First-principles data

r²SCAN+D3(BJ) predicts that I3F [Cmc21] has an average electron effective mass of 0.42 m0.
LDA predicts that trigonal GaAl2P3Ge3S3 [No. 157] has an average electron effective mass of 0.41 m0.
LDA predicts that AgSrCO3F [P-6m2] has an average electron effective mass of 0.77 m0.
LDA predicts that tetragonal zinc cadmium selenide (ZnCd4Se5) [No. 82] has an average electron effective mass of 0.04 m0.
rMS-RPBEl predicts that HfGeO4 [Cmmm] has an average electron effective mass of 0.33 m0.
mBJ predicts that TaNbCo2SiGe [I-4] has an average electron effective mass of 0.24 m0.
As measured, SrO (Fm-3m) at ambient pressure has an electron mass of 0.77 m_e (polaron, Hall mobility). LDA (VWN) predicts that rock-salt strontium monoxide (at 8 GPa) has an average electron effective mass of 0.48 m0.
LDA gives monoclinic At2I [No. 5] an average electron effective mass of 0.77 m0.
WC gives NaY2AgSe4 [P2/m] (remark: doubtful) an average electron effective mass of 0.57 m0.
GGA-PBEsol gives orthorhombic yttrium scandium indium nitride (YSc2In2N5) [No. 44] an average electron effective mass of 0.79 m0.
GGA-PBEsol predicts that orthorhombic La2Se3S [No. 44] (remark: doubtful) has an average electron effective mass of 0.64 m0.
rVV10 gives rhombohedral H6S2IBr [No. 160] (remark: doubtful: two programs disagree under rVV10) an average electron effective mass of 0.32 m0.